First-principles data

Compound; Space group; Functional; Remark; Result
LaGdO2Br2; P4mm, tetragonal; r2SCAN+rVV10; -; "largest site-resolved magnetic moment 6.86 μ_B; saturation magnetisation μ_0M_s 0.00 T; energy of the lowest non-ferromagnetic order relative to the ferromagnetic state -1 meV per magnetic atom"
Na2MnSnS4; I-4, tetragonal; DFT-r2SCAN; -; "largest site-resolved magnetic moment 4.18 μ_B; saturation magnetisation μ_0M_s 0.00 T; energy of the lowest non-ferromagnetic order relative to the ferromagnetic state -7 meV per magnetic atom"
KNiCoTe2; I-4m2, tetragonal; DFT-r2SCAN; -; "largest site-resolved magnetic moment 1.92 μ_B; saturation magnetisation μ_0M_s 0.00 T; magnitude of the spin polarization at the Fermi level 0.0 %; energy of the lowest non-ferromagnetic order relative to the ferromagnetic state -11 meV per magnetic atom"
Mn2Rh3As; P-3m1, trigonal; DFT-r2SCAN; -; "largest site-resolved magnetic moment 3.93 μ_B; saturation magnetisation μ_0M_s 1.39 T; magnitude of the spin polarization at the Fermi level 99 %; energy of the lowest non-ferromagnetic order relative to the ferromagnetic state 52 meV per magnetic atom"
AgFeS2; P-4m2, tetragonal; DFT-r2SCAN; -; "largest site-resolved magnetic moment 3.42 μ_B; saturation magnetisation μ_0M_s 0.00 T; energy of the lowest non-ferromagnetic order relative to the ferromagnetic state -429 meV per magnetic atom"
BaGdAu2Ge2; P-3m1, trigonal; DFT-r2SCAN; -; "largest site-resolved magnetic moment 7.04 μ_B; saturation magnetisation μ_0M_s 0.00 T; magnitude of the spin polarization at the Fermi level 0.0 %; energy of the lowest non-ferromagnetic order relative to the ferromagnetic state -6 meV per magnetic atom"
MnB2O4; Ama2, orthorhombic; r2SCAN+U; -; "largest site-resolved magnetic moment 4.18 μ_B; saturation magnetisation μ_0M_s 0.00 T; energy of the lowest non-ferromagnetic order relative to the ferromagnetic state -7 meV per magnetic atom"
TiCo6Ge6; P6/mmm, hexagonal; DFT-r2SCAN; -; "largest site-resolved magnetic moment 0.56 μ_B; saturation magnetisation μ_0M_s 0.06 T; magnitude of the spin polarization at the Fermi level 7 %"
MoCl3; P63/mcm, hexagonal; r2SCAN+rVV10; -; "largest site-resolved magnetic moment 2.09 μ_B; saturation magnetisation μ_0M_s 0.34 T"
W2Ni3Si; R-3m, rhombohedral; DFT-r2SCAN; -; "largest site-resolved magnetic moment 0.40 μ_B; saturation magnetisation μ_0M_s 0.21 T; magnitude of the spin polarization at the Fermi level 6 %; energy of the lowest non-ferromagnetic order relative to the ferromagnetic state 5 meV per magnetic atom"
FeZrF6; P-1, triclinic; r2SCAN+U; the magnetic order is undecided; "largest site-resolved magnetic moment 3.48 μ_B; saturation magnetisation μ_0M_s 0.38 T; energy of the lowest non-ferromagnetic order relative to the ferromagnetic state 0.0 meV per magnetic atom"
Co(OH)2; P-3m1; r2SCAN+rVV10; -; "largest site-resolved magnetic moment 2.59 μ_B; saturation magnetisation μ_0M_s 0.00 T; energy of the lowest non-ferromagnetic order relative to the ferromagnetic state -2 meV per magnetic atom"
Na2CrCl4; P21/c, monoclinic; DFT-PBE; -; "largest site-resolved magnetic moment 3.36 μ_B; saturation magnetisation μ_0M_s 0.00 T; energy of the lowest non-ferromagnetic order relative to the ferromagnetic state -8 meV per magnetic atom"
Fe4CoRhPd2; I4/mmm; DFT-r2SCAN; -; "largest site-resolved magnetic moment 3.29 μ_B; saturation magnetisation μ_0M_s 1.79 T; magnitude of the spin polarization at the Fermi level 73 %; energy of the lowest non-ferromagnetic order relative to the ferromagnetic state 104 meV per magnetic atom"
BaYb3O4; I4/mmm, tetragonal; DFT-r2SCAN; -; largest site-resolved magnetic moment 0.12 μ_B
KSrWMoO6; F-43m, cubic; r2SCAN+U; -; "largest site-resolved magnetic moment 1.57 μ_B; saturation magnetisation μ_0M_s 0.00 T; energy of the lowest non-ferromagnetic order relative to the ferromagnetic state -106 meV per magnetic atom"